DFT results

Ga<sub>2</sub>IrRuCa in P4/nmm
functional: r2SCAN
volume magnetization μ<sub>0M</sub>: 0.13 T
P(E<sub>F</sub>): -13 %

Al<sub>2</sub>GaCu in Cmcm
functional: r2SCAN
free-carrier plasma frequency: 8.18 eV
rms band velocity at the Fermi level: 10.8 ×10⁵ m/s
ρλ: 8.52 ×10⁻¹⁶ Ω m²
minimum unscreened plasma frequency: 7.10 eV
maximum plasma frequency: 8.73 eV
figure of merit ρλ along the optimal transport axis: 7.73 ×10⁻¹⁶ Ω m²

Rb8SnO6 in P63cm
functional: r2SCAN+rVV10
formation energy per atom: -1.43 eV/atom

LaH(CN2) in P21/m
functional: r2SCAN
hole effective mass m<sub>h</sub>* at 16° from [001]: 0.78 m_0
hole effective mass at 16 degrees from the direction perpendicular to the bc plane: 1.7 m_0
hole effective mass along the b axis: 2.3 m_0

NiPo in P6<sub>3</sub>/mmc
functional: r2SCAN
calculated E<sub>g</sub>: 0.00 eV

FeHfBC in P4/nmm
functional: r2SCAN
shear modulus: 133 GPa
Young's modulus: 336 GPa
Poisson's ratio ν: 0.26
calculated density: 10.1 g/cm^3
bulk modulus: 231 GPa
universal anisotropy index A^U: 0.63

Li2CaLuF8 in I-4
functional: r2SCAN
average QTAIM atomic volume of Li: 3.0 Å³
average QTAIM atomic volume of Ca: 11.1 Å³
average QTAIM atomic volume of Lu: 10.7 Å³
average QTAIM atomic volume of F: 14.2 Å³

AgPb5Br12 in C2/m
functional: r2SCAN+rVV10 shifted to the HSE06 gap
long-wavelength refractive index: 2.29
high-frequency dielectric constant: 5.24
index of refraction n for 589 nm light: 2.37
optical birefringence (λ → ∞): 0.199
birefringence at 589 nm: 0.271
direct absorption onset at α = 1 μm⁻¹: 1.02 eV